Calculated properties

In2O3 in the amorphous state, In atom (neighbours O at 2.09, 2.13, 2.13, 2.16, 2.41 and 2.62 Å; nearest metal In at 3.06 Å; 2.49 Å from the defect) at an O vacancy (charge +2; the missing O was bonded to 4 In; nearest metals In at 2.3 Å, In at 2.5 Å, In at 2.5 Å, In at 2.7 Å and In at 3.7 Å) by HSE06 on r2SCAN geometries (remark: such values missed their lab check, which had only other elements; a learned potential made the glass) -> C_Q(¹¹⁵In) -182 MHz, EFG asymmetry parameter η 0.24
sapphire (Al2O3), point defect Ag_i, charge 0, spin 1/2, about C3 symmetry, nucleus: O with 3 Al at 1.80 to 1.90 Å and 1 Ag at 2.22 Å, 2.46 Å from the atom with the most spin, mean of 3 alike by PBEsol on HSE06 geometries (remark: this charge is never the stable one) -> isotropic ¹⁷O hyperfine constant A_iso -141 MHz, uniaxial hyperfine constant b of the oxygen-17 nucleus (A∥ = a + 2b) -14.5 MHz, quadrupolar coupling constant χ of oxygen-17 1.90 MHz, ∫(ρ↑ − ρ↓) dV over the atom's Voronoi cell 0.103 electrons
clean Y2O3(111), bixbyite (D5_3) structure, ligand transfer O* + MoF6 → O-MoF5* + F*, which hands F to a top Y atom (originally bonded to 5 O), 1.94 nm² surface cell by rev-vdW-DF2//r2SCAN+rVV10 (remark: not checked against measurements; a higher saddle may lie on the way; its electronic state is in doubt; the barrier may be largely the molecule's release from another site) -> reverse activation energy 0.64 eV
cubic PtAl2 [Fm-3m], fluorite phase, (111)[1-10] shear deformation with the remaining strain components free to relax by DFT-r2SCAN -> elastic strain energy per atom at a shear strain of 1.4% 0.4 meV per atom, elastic strain energy per atom at a shear strain of 3.5% 2.6 meV per atom, elastic strain energy per atom at a shear strain of 7% 10.0 meV per atom, elastic strain energy per atom at a shear strain of 8.8% 15.1 meV per atom
reaction Co(iPr-dad)2* → Co(iPr-dad)* + iPr-dad* on Co/Si-terminated CoSi(100) precovered with 3.8 I per nm², 1.56 nm² cell, iPr-dad: 1,4-diisopropyl-1,4-diazabutadiene by harmonic transition-state theory on rev-vdW-DF2 (remark: this method missed its lab check on clean surfaces' barriers; the barrier may be too high, as the path starts above the reactants' lowest state; the search may have missed a lower arrangement of the layer; a lower path may have been missed; DFT didn't follow the whole path; may be too fast, as any rise to the separated fragments isn't counted) -> log10(k1/s⁻¹), forward step, T = 200 °C -1.9, log10(k1/s⁻¹), forward step, T = 300 °C 0.7, log10(k1/s⁻¹), forward step, T = 400 °C 2.5
the reaction SiH3N(CH3)2* → N(CH3)2* + SiH3* on Si-terminated Mo3Si(110) precovered with 8.9 Si per nm², 1.35 nm² cell by harmonic transition-state theory on RPBE//rev-vdW-DF2 (remark: may be too fast, as any rise to the separated fragments isn't counted; the reactant is unbound in this method, so this means little) -> log10(k1/s⁻¹), forward step, T = 200 °C 11.5, log10(k1/s⁻¹), forward step, T = 300 °C 11.7, log10(k1/s⁻¹), forward step, T = 400 °C 11.8
amorphous multicomponent oxide with In, Ga and Zn cations in a mole ratio of 2:3:1, O atom (bonded to 2 Ga at 1.80 to 1.86 Å), no defects, quench #4 by HSE06 on r2SCAN geometries (remark: such values missed their lab check; a learned potential made the glass) -> ¹⁷O C_Q -5.35 MHz
gas-phase ligand exchange Ni(EtCp)2 + Al(CH3)3 → Ni(EtCp)(CH3) + Al(EtCp)(CH3)2 by transition-state theory with Eckart tunneling on PBE0-D3(BJ)//ωB97X-D3(BJ) (remark: not checked against measurements) -> base-10 logarithm of the limiting high-pressure rate constant k∞ in cm³ molecule⁻¹ s⁻¹ at 100 °C -22.9, base-10 logarithm of the limiting high-pressure rate constant k∞ in cm³ molecule⁻¹ s⁻¹ at 200 °C -19.9, base-10 logarithm of the limiting high-pressure rate constant k∞ in cm³ molecule⁻¹ s⁻¹ at 300 °C -18.6, base-10 logarithm of the limiting high-pressure rate constant k∞ in cm³ molecule⁻¹ s⁻¹ at 400 °C -18.1
low quartz SiO2(10-10) with 7.6 vicinal silanols per square nanometre, etch step (*O)2SiF2 + HCl(g) → (*O)SiClF2 + *OH (HCl breaking the Si-O back bond; once the site has reacted with 1 HF), 1.31 nm² surface cell by r2SCAN+rVV10 (remark: charges from the smooth valence density) -> Bader effective charge of the reacting Si atom at the reaction's saddle point 3.23 e, Bader effective charge of the reacting O atom at the reaction's saddle point -1.54 e, Bader effective charge of the reacting Cl atom at the reaction's saddle point -0.69 e, Bader effective charge of the reacting H atom at the reaction's saddle point 0.65 e
rutile SnO2 [P42/mnm], point defect Mo_Sn, Q = 0, S = 1, pseudo-C2h symmetry by DD-PBE0 on HSE06 geometries -> net unpaired spin on all molybdenum atoms combined 1.62 electrons, net unpaired spin on all oxygen atoms combined 0.32 electrons, net unpaired spin on all tin atoms combined 0.06 electrons
isolated Na atom on free-standing monolayer 1H-MoS2 stretched biaxially by 6%, with two closest-spaced S vacancies on opposite faces by r2SCAN+rVV10 (remark: not checked against measurements; the highest hop lies on one face, not in the crossing) -> ΔE‡ for passage through the sheet, relative to the landing site 1.05 eV
an α-In2Se3-type monolayer of Al2S2Se (S-Al-S-Al-Se from the bottom), the polar form is the one with its fourfold metal below, in a form that is polar, but stacked as AbBaC, on its own relaxed lattice by DFT (LDA) (remark: not checked against measurements) -> energy relative to the polar phase 5.65 meV per 5-atom cell
hydroxylated (-111) facet of m-HfO2 bearing 2.3 terminal and 2.3 bridging OH groups plus 2.3 adsorbed H2O per nm², Sn atom (in C8H25N4Sn; bonded to 4 N, and to 2 O of the surface) of reacted Sn(NMe2)4 (turned into C8H25N4Sn (with H from the slab, on Hf and O)), coverage = 0.76/nm2 by r2SCAN+rVV10 (remark: other products may be lower) -> minimum Sn–N bond length 2.07 Å, largest bond length d(Sn–N) 2.47 Å, shortest Sn–O bond length to the surface 2.11 Å, Sn-O bond length to surface (max) 2.19 Å, height relative to the topmost heavy atom of the surface before adsorption 1.3 Å
aqueous conversion of [Pt(C2H6NO)(OH)3(H2O)] (octahedral, singlet, ligand bound by 1 alcohol O and 1 amine N) to [Pt(C2H7NO)(OH)4] (octahedral, singlet, ligand bound by 1 alcohol OH and 1 amine N, protonated at coordinated alcohol O), balanced by liquid water; ligand, in any protonation state: ethanolamine by ωB97M-V/SMD//B3LYP-D4 with no outer waters (remark: not checked against measurements) -> standard-state Gibbs free energy change (25 °C) 8.8 kJ mol⁻¹
gas-phase dissociation MnCp(CO)2(CNMe) → MnCp(CO)(CNMe) + CO, CNMe: methyl isocyanide by ωB97M-V//ωB97X-D3(BJ) (remark: not checked against measurements; the double hybrid and the other functionals disagree; a ground state's spin is unsure) -> bond dissociation energy (BDE) at 0 K 1.69 eV
wurtzite GaN, Cd_Ga–Ga_i, charge +1, spin 1/2, about Cs symmetry, nucleus: N with 4 Ga at 1.94 to 1.95 Å, 5.01 Å from the atom with the most spin, mean of 2 alike by r2SCAN on HSE06 geometries (remark: this charge is never the stable one; in a test radical the isotropic part was over 25% off the all-electron value) -> a_iso(¹⁴N) 5.03 MHz, ¹⁴N anisotropic hyperfine constant b (A∥ = a + 2b) 0.45 MHz
hydrolytic scission of the Si–C bond of Si(OH)2F–CH3, a molecular model of low-k organosilicate glass, promoted by ethylenediamine (EDA) in water, explicit solvation by 3 further H2O, 1 mol dm⁻³ etchant, by an associative mechanism by B3LYP-D4/C-PCM (remark: this method missed its lab check) -> free energy difference at 25 °C between the two points that fix the ωB97M-V barrier (upper minus lower) 137.1 kJ mol⁻¹
hydroxylated monoclinic ZrO2(001), with 7.5 bridging OH per nm², band of the antisymmetric C-H stretch of CH3 bonded to Si (6 modes per cell) at the reacting site after the step O-H* + SiMe3(NMe2) → O-SiMe3* + HNMe2, 1.1 nm² cell by rev-vdW-DF2 (remark: such values missed their lab check in r2SCAN+rVV10; the product may have lower forms) -> intensity-weighted band center in the harmonic approximation 3006 1/cm
N vacancy with added O near the interface of SiO2 on Si3N4 (model 2), 0.0 Å into the a-Si3N4 from interface 1 by DFT-HSE06 (remark: one site in one model; this method missed its lab check) -> isotropic part of the 29Si hyperfine tensor at the atom with the largest spin, charge state 0 -1060.8 MHz
interfacial Si dangling bond (O₂Si back-bonds) at the Si(110)/SiO2 interface, 1.4 Å into the amorphous SiO2 from interface 1, total charge 0, reaction: Si-H + HCl → Si-Cl + H2 by HSE06 + transition-state theory with a kT/h prefactor (remark: one path at one site in one model; the products have a lower arrangement; not checked against measurements) -> common logarithm of the zero-point-corrected back-reaction rate in s⁻¹ at 125 °C -7.2, common logarithm of the zero-point-corrected back-reaction rate in s⁻¹ at 400 °C 1.3
amorphous In-Ga-Zn oxide (In:Ga:Zn = 4:1:1), In atom (with a share of the trapped electrons; neighbours O at 2.18, 2.22, 2.24 and 2.45 Å; nearest metal Ga at 2.68 Å; 1.72 Å from the defect) at an O vacancy holding one H (charge -1; as H on metal; the missing O was bonded to 1 In and 2 Ga; nearest metals Ga at 1.6 Å, In at 1.7 Å, Ga at 2.1 Å, In at 3.5 Å and In at 3.6 Å) by HSE06 ΔSCF on r2SCAN geometries (remark: not checked against measurements; a learned potential made the glass; it may ionize in a larger cell; metals trap two of the electrons, and in HSE06 such forms are almost never as stable as charge +1; without the cell's charged background, about 0.2 eV higher per unit of positive charge) -> In 3d binding energy relative to the average for indium in the defect-free film -0.37 eV
hexagonal La2O3 [P-3m1], N on O's site, net spin 0 μB at charge +5 and 1 μB at charge +4 by DFT-r2SCAN (remark: an unsure charge correction; such energies were too low in their lab check) -> vertical emission energy for radiative electron capture at charge state +5 2.57 eV
6-layer MoS2 multilayer stacked AbA BcB CaC AbA BcB AbA from the bottom up, stacking sequence read from the bottom up, capital letters denote anions by optB86b-vdW (remark: not checked against measurements) -> theoretical bandgap energy 0.9 eV
reaction Ni(dmap)2* → Ni(CH3N(CH3)CHCH(CH3)O)(dmap)* + H* on Ni/Si-terminated NiSi(111) precovered with 2.6 H per nm², 1.54 nm² cell, dmap: 1-dimethylamino-2-propoxide by harmonic transition-state theory on optB88-vdW//rev-vdW-DF2 (remark: the same calculation in rev-vdW-DF2 missed its lab check on clean surfaces' barriers; may be too fast, as any rise to the separated fragments isn't counted; further bonds break past the saddle) -> log10(k1/s⁻¹), forward step, T = 200 °C -7.1, log10(k1/s⁻¹), forward step, T = 300 °C -3.4, log10(k1/s⁻¹), forward step, T = 400 °C -0.8, base-10 logarithm of the reaction probability per incident gas molecule at 300 °C, if not blocked by the layer 0.0
gaseous Mo(PH3), name: (phosphine)molybdenum by G0W0@ωB97X-D3(BJ)//ωB97X-D3(BJ) (remark: not checked against measurements; a species has a lower, rearranged form) -> binding energy of occupied level 7 counted down from the HOMO, degenerate levels counted once 21.7 eV
cubic ScAl [Pm-3m], point defect Ga_Sc, element-rich limits at μi = μi(pure element) or where a vacancy formation energy reaches zero, other compounds neglected by DFT-r2SCAN (remark: not checked against measurements) -> Ga impurity formation energy in the Sc-rich limit, referenced to bulk Ga 1.19 eV, Ga impurity formation energy in the Al-rich limit, referenced to bulk Ga 0.21 eV
Al vacancy near the interface of a SiO2 layer on the polar faces of Al0.25Ga0.75N, interface 1, metal-polar (0001) surface of Al0.25Ga0.75N adjoining SiO2: site 5.8 Å within Al0.25Ga0.75N, bonded to 4 N by DFT-HSE06 (remark: one site in one model; the defect moves or rebonds away from this site) -> net spin magnetic moment in charge state +3 0.00 μB, smallest N-N interatomic distance across the vacant site (charge state +3) 1.26 Å
aqueous cleavage, by acid hydrolysis with H3O⁺, of the Ti-O bond of Ti(OH)3-OSi(OH)3 in a cluster model of titanium silicate, 1 M etchant, +3 explicit H2O, hydrolytic cleavage by ωB97M-V/C-PCM//B3LYP-D4 (remark: this method missed its lab check; the change with temperature is unreliable; the metal has fewer neighbors than in many solids, so may react far more easily than its film; the metal may hold too few waters; ωB97M-V's barriers on metals are below measured ones; forms with a further bridge, which can be much lower, were left out) -> log10(k_Eyring/s⁻¹) per bond at 80 °C with 1 mol/L etchant 6.2, log10(k_Eyring/s⁻¹) per bond at 160 °C with 1 mol/L etchant 5.7
GaAlAs2:C (P-4m2, 12.5% of Al sites, [C] = 1.4×10²¹ cm⁻³), ordered alloy, periodic dopants in charge state q = 0, undoped lattice parameters from r2SCAN, w/o SOC by LAK on r2SCAN geometries (remark: not checked against measurements) -> carbon character of the conduction band edge 2.7 %, conduction-band-edge spin splitting ΔEc (minority − majority) 0.036 eV
InP(110) slab, initially bare, with O surface coverage of 4.1 atoms per square nanometre, removal of one surface atom as PO(g), 1.47 nm² surface cell by r2SCAN+rVV10 (remark: not checked against measurements; a rebuilt layer, which a real surface needn't reach; an upper bound) -> removal energy at the easiest site found, with any ligands taken from the surface 5.22 eV
bare anatase TiO2(101), one impact of a neutral 25 eV Ar atom, 0° incidence, aim 0.1 Å from the highest Ti atom, line of flight 1.58 Å from O at 0 Å and 0.10 Å from Ti at −0.9 Å relative to the top, T_slab = 0 K, at F_max on the projectile by DFT-r2SCAN (remark: not checked against measurements; one trajectory, not a mean) -> P.E. w.r.t. the resting slab and a non-interacting projectile 15.55 eV
a-SiO2/a-InGaZnO4 stack (model 2), added F atom (bonded to 1 Si at 1.57 Å; 2.8 Å into the amorphous SiO2 from the interface) at an O vacancy with added 2 F (charge 0; 5.3 Å into the amorphous SiO2 from the interface) in a stack by DFT-HSE06 (remark: one small model of the interface) -> q_F (IAO, ground state) -0.54 e